DFT results

1. tetragonal (P42/nmc) HfO2:Y with Y at a cation-site fraction of 6.25% and compensating V_O at an O-site fraction of 1.56%, clamped to the polar phase's (001) plane at -1% biaxial strain, in its own lowest orientation, one quasi-random Hf30Y2O63 cell: PBEsol (remark: the same calculation in r2SCAN+rVV10 missed its lab check) relative energy with respect to the ferroelectric Pca2_1 film 39.6 meV per formula unit
2. tetragonal (P42/nmc) ZrO2:Zn with Zn at a cation-site fraction of 3.12% and compensating V_O at an O-site fraction of 1.56%, clamped to the polar phase's (111) plane at 0% biaxial strain, in its own lowest orientation, one quasi-random Zr31ZnO63 cell: r²SCAN+rVV10 (remark: this method missed its lab check) relative energy with respect to the ferroelectric Pca2_1 film 13.2 meV per formula unit
3. tetragonal (P42/nmc) Hf0.5Zr0.5O2, clamped to the polar phase's (011) plane at -2% biaxial strain, in its own lowest orientation, one quasi-random Hf16Zr16O64 cell: r²SCAN+rVV10 (remark: this method missed its lab check) relative energy with respect to the ferroelectric Pca2_1 film 38.8 meV per formula unit
4. P21/c Hf0.5Zr0.5O2 with 3.12% of the cations replaced by Sr, charge-balanced by O vacancies at 1.56% site concentration, clamped to the polar phase's (111) plane at -1% biaxial strain, in its own lowest orientation, one quasi-random Zr16Hf15SrO63 cell: PBEsol (remark: not checked against measurements; the monoclinic phase is strongly distorted) relative energy with respect to the ferroelectric Pca2_1 film 29.1 meV per formula unit
5. scandium-doped HfO2, antipolar orthorhombic phase (Pbca), 6.25% of cation sites doped, 1.56% of oxygen sites vacant as compensation, clamped to the polar phase's (001) plane at +1% biaxial strain, in its own lowest orientation, one quasi-random Hf30Sc2O63 cell: r²SCAN+rVV10 (remark: not checked against measurements) relative energy with respect to the ferroelectric Pca2_1 film -20.0 meV per formula unit